At the PET-MAD-S 1.6+D3(BJ) (machine-learned potential) level, AgAlSiTe4 (space group I-4) shows a B0 of 34 GPa.